Computed values

DFT-r2SCAN run on BaIrIn6 in P4/mmm finished: absorption of a small sphere in water (400 to 700 nm) = 15 μm²/μm³, absorption of a small sphere in water (700 to 1350 nm) = 6.6 μm²/μm³
DFT-r2SCAN run on SrPt2Ga in R-3m finished: formation energy = -0.94 eV per atom
r²SCAN+U shifted to the HSE06 gap run on MgNiGe2O6 in C2/c finished: onset of direct absorption at 1 per μm = 4.64 eV, calculated onset above band gap = 0.55 eV, onset of direct absorption at 10 per μm = 5.47 eV, direct absorption at 589 nm = 0.00 per μm, efficiency of an ideal solar cell 0.5 μm thick by direct absorption = 0.0 %
DFT-r2SCAN run on BaSrZn4 in Imm2 finished: resistivity times mean free path along worst axis = 33.0 ×10⁻¹⁶ Ω m²
DFT-r2SCAN run on Rb3(B12H12)Br in R-3m finished: mean Bader charge (Rb) = 0.88 e, mean Bader charge (B) = 0.50 e, mean Bader charge (H) = -0.65 e, mean Bader charge (Br) = -0.83 e
r²SCAN+rVV10 shifted to the HSE06 gap run on Cs4Au6S5 in P31m finished: refractive index at 589 nm (across c) = 2.37, refractive index at 589 nm (along c) = 2.18
DFT-r2SCAN run on Ir3Cu in C2/m finished: plasma frequency = 6.04 eV, rms Fermi velocity = 5.31 ×10⁵ m/s, resistivity times mean free path = 8.13 ×10⁻¹⁶ Ω m², lowest plasma frequency = 3.30 eV, highest plasma frequency = 7.43 eV, resistivity times mean free path along best axis = 5.68 ×10⁻¹⁶ Ω m²
DFT-r2SCAN run on Au5SnGe in P4/mmm finished: states at the Fermi level per eV per atom of its element (Au 5d) = 0.10, states at the Fermi level per eV per atom of its element (Sn 5s) = 0.18, states at the Fermi level per eV per atom of its element (Sn 5p) = 0.45, states at the Fermi level per eV per atom of its element (Ge 4s) = 0.13, states at the Fermi level per eV per atom of its element (Ge 4p) = 0.37
DFT-r2SCAN run on Fe2Al9 in P21/c finished: nearest neighbours (Fe–Al) = 2.36 Å
DFT-r2SCAN run on Ti3NbIr in P-1 finished: reflectance (450 nm) = 54 %, reflectance (550 nm) = 59 %, reflectance (633 nm) = 60 %, reflectance (650 nm) = 60 %
DFT-r2SCAN run on Sc3Zr2In3 in Immm finished: calculated band gap = 0.00 eV
r²SCAN+rVV10 shifted to the HSE06 gap run on C6H4Cl8N2P4 in P21/c finished: onset of direct absorption at 1 per μm = 4.35 eV, calculated onset above band gap = 0.09 eV, onset of direct absorption at 10 per μm = 4.65 eV, direct absorption at 589 nm = 0.00 per μm, efficiency of an ideal solar cell 0.5 μm thick by direct absorption = 0.0 %
r²SCAN+rVV10 run on KHg2O2I in P6222 finished: mean Bader basin volume (K) = 19.5 Å³, mean Bader basin volume (Hg) = 25.0 Å³, mean Bader basin volume (O) = 15.1 Å³, mean Bader basin volume (I) = 46.3 Å³
r²SCAN+rVV10 run on La5GeS5 in C2/m finished: states at the Fermi level per eV per atom of its element (La 5d) = 0.42, states at the Fermi level per eV per atom of its element (La 4f) = 0.048, states at the Fermi level per eV per atom of its element (Ge 4s) = 0.001, states at the Fermi level per eV per atom of its element (Ge 4p) = 0.12, states at the Fermi level per eV per atom of its element (S 3p) = 0.029
DFT-r2SCAN run on V2RuIr in Immm, 193Ir Mössbauer spectrum finished: isomer shift against Ir metal (Ir) = 1.48 mm/s
r²SCAN+U run on UTaO5 in P2221 finished: distance to the next valence band of its spin = 0.00 eV
DFT-r2SCAN run on PbTeF6 in P21/c finished: hole mass (at 4° from the normal to the ab plane) = 1.9 m_e, hole mass (along b) = 2.2 m_e, hole mass (at 4° from a) = 4.5 m_e
DFT-r2SCAN run on MoCoP2 in Pnma finished: states at the Fermi level = 0.24 per eV per atom
r²SCAN+rVV10 run on SrZnSb2 in Pnma finished: colour CIELAB (L*) = 67, colour CIELAB (a*) = 8, colour CIELAB (b*) = -12, colour CIELAB (C*) = 14
DFT-r2SCAN run on ZrPtCu4 in F-43m finished: nearest neighbours (Cu–Cu) = 2.41 Å, nearest neighbours (Pt–Cu) = 2.84 Å, nearest neighbours (Zr–Cu) = 2.84 Å
DFT-r2SCAN run on HfTaW in Imma finished: wavelength (dip in reflectance) = 670 nm, reflectance (dip in reflectance) = 52 %
DFT-r2SCAN run on Fe2Co4Zn2C in I4/mmm finished: width of hyperbolic range = 0.00 eV, mean interband ε2 from 800 to 2500 nm = 39
DFT-r2SCAN run on Sc12MgAl3 in P4/mmm finished: resistivity times mean free path along worst axis = 33.8 ×10⁻¹⁶ Ω m², spin polarisation of current = 9 %
r²SCAN+rVV10 run on CsInI4 in P21/c finished: electron density of states mass = 1.3 m_e, effective density of conduction states at 300 K = 3.6e+19 per cm³, distance to the next conduction band = 0.00 eV, hole mass = 1.4 m_e, hole density of states mass = 3.6 m_e, effective density of valence states at 300 K = 1.7e+20 per cm³